Computed values

r²SCAN predicts that YbBr2 [Pbca] has a bulk modulus K of 31 GPa.
r2SCAN+rVV10 gives Sc4SbTe4 [I4/m] a bulk modulus K of 52 GPa.
r²SCAN gives GaFe8Hf3 [R3m] a bulk modulus K of 150 GPa.
r²SCAN predicts that orthorhombic NbCaO3 has a bulk modulus K of 179 GPa.
r²SCAN gives TlPd [P63/mmc] a bulk modulus K of 86 GPa.
r2SCAN+U+rVV10 predicts that triclinic perovskite NiBiO3 has a bulk modulus K of 132 GPa.
r2SCAN+rVV10 gives Bi2RhCa [Cmcm] a bulk modulus K of 73 GPa.
r2SCAN+rVV10 predicts that OsPS [P21/c] has a bulk modulus K of 212 GPa.
r²SCAN predicts that Ca2GaSn [Amm2] has a bulk modulus K of 42 GPa.
r2SCAN+rVV10 gives Bi4In4Ba3 [Immm] a bulk modulus K of 34 GPa.
r²SCAN predicts that Al6Cr [Cmcm] has a bulk modulus K of 92 GPa.
r2SCAN+rVV10 predicts that Zn3SeS2 [P3m1] has a bulk modulus K of 76 GPa.